formula & symmetry & system & functional & remark & result \\
\hline
InAl2N3 & P63mc & temperature: 300 & r²SCAN & - & max. principal κ$_{L}$ (300 K, BTE, r2SCAN) 114.94 W/(m·K); κ$_{L}$ (avg., isotopically pure, 300 K, r2SCAN-BTE) 93.96 W/(m·K); r2SCAN BTE 4ph share of heat-carrying phonon scattering at T = 300 K 5.0 %; MFP below which phonons contribute 50% of κ$_{lat}$ at 300 K (r²SCAN, BTE) 202.5 nm; κ$_{lat}$ along the a axis at 300 K from the phonon Boltzmann equation in r2SCAN 114.94 W/(m·K); κ$_{L}$ along b at 300 K (r2SCAN, phonon BTE) 114.94 W/(m·K) \\
B$_{2}$O$_{3}$-I & - & - & r²SCAN & - & max. principal κ$_{L}$ (300 K, BTE, r2SCAN) 10.91 W/(m·K) \\
CuHg2AlTe4 & I-42m & temperature: 300, grain: 20 & r²SCAN & - & max. principal κ$_{L}$ (300 K, BTE, r2SCAN) 1.76 W/(m·K); κ$_{L}$ (avg., isotopically pure, 300 K, r2SCAN-BTE) 1.53 W/(m·K); r2SCAN BTE 4ph share of heat-carrying phonon scattering at T = 300 K 25.8 %; MFP below which phonons contribute 50% of κ$_{lat}$ at 300 K (r²SCAN, BTE) 31.7 nm; κ$_{lat}$ along the a axis at 300 K from the phonon Boltzmann equation in r2SCAN 1.76 W/(m·K); κ$_{L}$ along b at 300 K (r2SCAN, phonon BTE) 1.76 W/(m·K) \\
CdZnSeS & R3m, No. 160 & - & r²SCAN & - & max. principal κ$_{L}$ (300 K, BTE, r2SCAN) 10.66 W/(m·K) \\
KSnAs & P6$_{3}$mc, No. 186 & - & r2SCAN+rVV10 & - & max. principal κ$_{L}$ (300 K, BTE, r2SCAN) 4.03 W/(m·K) \\
MgBeSn$_{2}$Sb$_{4}$ & I$\bar{4}$, No. 82 & - & r2SCAN+rVV10 & - & max. principal κ$_{L}$ (300 K, BTE, r2SCAN) 11.30 W/(m·K) \\
SrGeSe2 & P21/c & temperature: 300, grain: 20 & r²SCAN & - & max. principal κ$_{L}$ (300 K, BTE, r2SCAN) 1.03 W/(m·K); κ$_{L}$ (avg., isotopically pure, 300 K, r2SCAN-BTE) 0.85 W/(m·K); r2SCAN BTE 4ph share of heat-carrying phonon scattering at T = 300 K 21.3 %; MFP below which phonons contribute 50% of κ$_{lat}$ at 300 K (r²SCAN, BTE) 4.5 nm; κ$_{lat}$ along the a axis at 300 K from the phonon Boltzmann equation in r2SCAN 0.78 W/(m·K); κ$_{L}$ along b at 300 K (r2SCAN, phonon BTE) 0.70 W/(m·K) \\
zinc blende GaP & F$\bar{4}$3m, No. 216 & - & r2SCAN+rVV10 & - & max. principal κ$_{L}$ (300 K, BTE, r2SCAN) 106.37 W/(m·K) \\
calcite-type GaBO$_{3}$ & R$\bar{3}$c, No. 167 & - & r²SCAN & - & max. principal κ$_{L}$ (300 K, BTE, r2SCAN) 17.50 W/(m·K) \\
AgMgInSe3 & Cm & - & r2SCAN+rVV10 & - & max. principal κ$_{L}$ (300 K, BTE, r2SCAN) 1.52 W/(m·K) \\
Ca$_{3}$(BO$_{3}$)$_{2}$ & Pnnm, No. 58 & temperature: 300 & r²SCAN & - & max. principal κ$_{L}$ (300 K, BTE, r2SCAN) 7.91 W/(m·K); κ$_{L}$ (avg., isotopically pure, 300 K, r2SCAN-BTE) 7.28 W/(m·K); r2SCAN BTE 4ph share of heat-carrying phonon scattering at T = 300 K 6.0 %; MFP below which phonons contribute 50% of κ$_{lat}$ at 300 K (r²SCAN, BTE) 31.0 nm; κ$_{lat}$ along the a axis at 300 K from the phonon Boltzmann equation in r2SCAN 6.85 W/(m·K); κ$_{L}$ along b at 300 K (r2SCAN, phonon BTE) 7.91 W/(m·K) \\
9R-BaGeO$_{3}$ & - & - & r²SCAN & - & max. principal κ$_{L}$ (300 K, BTE, r2SCAN) 5.20 W/(m·K) \\
LaRhS$_{3}$ & Pnma, No. 62 & - & r2SCAN+rVV10 & - & max. principal κ$_{L}$ (300 K, BTE, r2SCAN) 12.42 W/(m·K) \\
AlSbO$_{3}$ & P2$_{1}$/c, No. 14 & - & r²SCAN & - & max. principal κ$_{L}$ (300 K, BTE, r2SCAN) 5.16 W/(m·K) \\
AgCuInGaTe$_{4}$ & I$\bar{4}$, No. 82 & - & r²SCAN & - & max. principal κ$_{L}$ (300 K, BTE, r2SCAN) 3.73 W/(m·K) \\
Ga$_{2}$AlN$_{3}$ & Cmc2$_{1}$, No. 36 & temperature: 300 & r²SCAN & - & max. principal κ$_{L}$ (300 K, BTE, r2SCAN) 127.37 W/(m·K); κ$_{L}$ (avg., isotopically pure, 300 K, r2SCAN-BTE) 126.69 W/(m·K); r2SCAN BTE 4ph share of heat-carrying phonon scattering at T = 300 K 2.5 %; MFP below which phonons contribute 50% of κ$_{lat}$ at 300 K (r²SCAN, BTE) 639.2 nm; κ$_{lat}$ along the a axis at 300 K from the phonon Boltzmann equation in r2SCAN 112.61 W/(m·K); κ$_{L}$ along b at 300 K (r2SCAN, phonon BTE) 118.51 W/(m·K) \\
LiAlTe2 & I-42d & - & r²SCAN & - & max. principal κ$_{L}$ (300 K, BTE, r2SCAN) 8.59 W/(m·K) \\
Zn4BeS5 & I-4 & temperature: 300 & r²SCAN & - & max. principal κ$_{L}$ (300 K, BTE, r2SCAN) 18.28 W/(m·K); κ$_{L}$ (avg., isotopically pure, 300 K, r2SCAN-BTE) 18.87 W/(m·K); r2SCAN BTE 4ph share of heat-carrying phonon scattering at T = 300 K 8.7 %; MFP below which phonons contribute 50% of κ$_{lat}$ at 300 K (r²SCAN, BTE) 338.0 nm; κ$_{lat}$ along the a axis at 300 K from the phonon Boltzmann equation in r2SCAN 18.28 W/(m·K); κ$_{L}$ along b at 300 K (r2SCAN, phonon BTE) 18.28 W/(m·K) \\
BaSe$_{2}$S & P2$_{1}$, No. 4 & temperature: 300 & r2SCAN+rVV10 & - & max. principal κ$_{L}$ (300 K, BTE, r2SCAN) 1.66 W/(m·K); κ$_{L}$ (avg., isotopically pure, 300 K, r2SCAN-BTE) 1.65 W/(m·K); r2SCAN BTE 4ph share of heat-carrying phonon scattering at T = 300 K 6.3 %; MFP below which phonons contribute 50% of κ$_{lat}$ at 300 K (r²SCAN, BTE) 23.6 nm; κ$_{lat}$ along the a axis at 300 K from the phonon Boltzmann equation in r2SCAN 1.66 W/(m·K); κ$_{L}$ along b at 300 K (r2SCAN, phonon BTE) 1.62 W/(m·K) \\
Y$_{2}$PbTe & R$\bar{3}$m, No. 166 & temperature: 300 & r2SCAN+rVV10 & without scattering by electrons; metallic, and in good metals electrons carry most of the heat; the lattice part leaves out scattering by electrons, so may be too high & max. principal κ$_{L}$ (300 K, BTE, r2SCAN) 8.97 W/(m·K); κ$_{L}$ (avg., isotopically pure, 300 K, r2SCAN-BTE) 8.86 W/(m·K); κ$_{lat}$ along the a axis at 300 K from the phonon Boltzmann equation in r2SCAN 8.97 W/(m·K); κ$_{L}$ along b at 300 K (r2SCAN, phonon BTE) 8.97 W/(m·K); c-axis κ$_{lat}$ at 300 K from first-principles Boltzmann transport (r²SCAN) 8.11 W/(m·K) \\
ordered TeBr$_{0.5}$Cl$_{0.5}$ & C2/m, No. 12 & - & r2SCAN+rVV10 & - & max. principal κ$_{L}$ (300 K, BTE, r2SCAN) 1.83 W/(m·K) \\
TlTiSbO$_{6}$ & P312, No. 149 & - & r²SCAN & - & max. principal κ$_{L}$ (300 K, BTE, r2SCAN) 6.72 W/(m·K) \\
rock salt SrO & - & - & r²SCAN & - & max. principal κ$_{L}$ (300 K, BTE, r2SCAN) 13.31 W/(m·K) \\
BeGeAs2 & I-42d & - & r2SCAN+rVV10 & - & max. principal κ$_{L}$ (300 K, BTE, r2SCAN) 47.66 W/(m·K); increase in lattice thermal conductivity on isotopic purification at 300 K (dispersion-corrected r2SCAN) 5.63 % \\